First-principles data

## W3SeS5, sheet
optB88-vdW results
remark: doubtful: the cell and its end members may not have kept one structure
mixing energy relative to isostructural WS₂ and WSe₂ sheets: 0.050 meV atom⁻¹

## (0001) hcp Cu surface, film thickness 12.6 Å
PET-OMat-S (machine-learned potential) results
surface energy γ: 1.40 J m⁻²
measured: Cu (Fm-3m): mean surface energy = 1.67 J/m² (solid-vapour, used for boundary data at 1065 C)

## hexagonal Ta₃CN₂ (space group P6̄m2, No. 187)
PBE results
electronic density of states near the Fermi level (within about 0.4 eV): 0.401 states/eV per atom

## (0 1 0) orthorhombic Sc₂Se₃ surface (space group Pnma, No. 62), film thickness 3.8 Å
PW91 results
remark: doubtful: it includes the strain energy of another functional's geometry
surface energy γ: 0.29 J m⁻²

## tetragonal NbC (space group I4/mmm, No. 139), P_C, biaxial ε∥ = +1.6% on (001), doping level 1/16
LAK results
remark: doubtful: it includes the strain energy of another functional's geometry
substitution energy E_sub: 1.38 eV

## (1 1 0) tetragonal AuIn surface (space group P4/mmm, No. 123), film thickness 7.8 Å
WC results
remark: doubtful
electronic density of states near the Fermi level (within about 0.2 eV): 0.312 states/eV per atom

## trigonal SnZrS₂Se₂ (space group P3m1, No. 156), vanadium substitutional on tin, on 1 of 4 sublattice sites
rev-vdW-DF2 results
remark: doubtful: the moment doesn't fit the electron count, so bands are partly filled on this k-mesh
M_tot per cell: 0.831 Bohr magnetons
highest spin magnetic moment among all atomic sites: 0.760 Bohr magnetons

## (1 0 0) orthorhombic Ga₂AlAsSb₂ surface (space group Imm2, No. 44), film thickness 8.6 Å
WC results
ionization energy: 4.60 eV